First-principles data

leningradite PbCu3V2O8Cl2 by r²SCAN and HSE06 => ε(0) 15.2
Mg1 P2 in Pna21, orthorhombic by r2SCAN meta-GGA => ε(0) 8.5
Nb1 P2 S8 in P-4n2, tetragonal by r2SCAN meta-GGA => ε(0) 6.3
ordered K0.75Na0.25Si in P21/c, monoclinic by r2SCAN meta-GGA => ε(0) 9.8
Bi6 Ca1 O20 P4 in P-1, triclinic by r2SCAN meta-GGA => ε(0) 29.8
Ba2 Cr3 O7 Y1 in Pmmm, orthorhombic by r²SCAN+U and HSE06 => ε(0) 19.0
H1 Rb1 S1 in P21/m, monoclinic by r²SCAN and r²SCAN+rVV10 => ε(0) 5.5
Ga2 S6 Sr3 in C2/c, monoclinic by r2SCAN meta-GGA => ε(0) 12.0
Cu1 O6 V2 in P-1, triclinic by PBEsol+U => ε(0) 12.2
Ba1 Co1 Na2 O8 V2 in P-3, trigonal by r²SCAN+U and HSE06 => ε(0) 11.6
Ni1 O8 V3 in P1, triclinic by r²SCAN+U and HSE06 => ε(0) 27.1
BeO in P42/mnm by r2SCAN meta-GGA => ε(0) 6.8 [measured: BeO (P63mc): static permittivity = 6.5 (298 K)]
Mg4 S6 Si1 in Cc, monoclinic by r2SCAN meta-GGA => ε(0) 9.8
K3Ta(O2)4 in I-42m by r2SCAN meta-GGA => ε(0) 10.2
Be1 Mg1 Se2 in I-42d, tetragonal by r2SCAN meta-GGA => ε(0) 7.6
Mg2CdSe3 in Cc by r²SCAN and r²SCAN+rVV10 => ε(0) 7.5
O3 Ru1 Sr1 in P21/m, monoclinic by r²SCAN and HSE06 => ε(0) 12.8
Zn4(P2S6)3 in C2/m by r²SCAN and r²SCAN+rVV10 => ε(0) 6.5
In2Ru2O7 in Fd-3m by PBEsol+U => ε(0) 22.4
Na2 Ni1 O2 in Cmc21, orthorhombic by r²SCAN+U => ε(0) 7.3
β-Al2Te3 in P21/c, monoclinic by r²SCAN and r²SCAN+rVV10 => ε(0) 8.0
Mg1 O6 V2 in C2/m, monoclinic by r2SCAN meta-GGA => ε(0) 11.3
CuMoO4 in Cmcm by r²SCAN and HSE06 => ε(0) 7.1
Ba3 O9 Pd1 Sn2 in P-3m1, trigonal by r2SCAN meta-GGA => ε(0) 20.5
ReO3-type CaHfF6 by r2SCAN meta-GGA => ε(0) 5.2
Ca2 F8 Sr1 Zn1 in P2/m, monoclinic by r2SCAN meta-GGA => ε(0) 10.7
Mo2 Se2 Te4 W1 in P3m1, trigonal by r²SCAN and r²SCAN+rVV10 => ε(0) 14.5
MnBO3 in C2/c by r²SCAN+U and HSE06 => ε(0) 9.7
cubic BaSnO3 by r2SCAN meta-GGA => ε(0) 18.3 [measured: static permittivity = 20 (perovskite, ceramic, 293 K, at 1 MHz)]
tetragonal TiSnO3 by r2SCAN meta-GGA => ε(0) 57.7
In1 Ir1 Se3 in R-3, rhombohedral by r²SCAN and r²SCAN+rVV10 => ε(0) 22.1
Ca3CoScO6 in R-3c by r²SCAN+U => ε(0) 13.7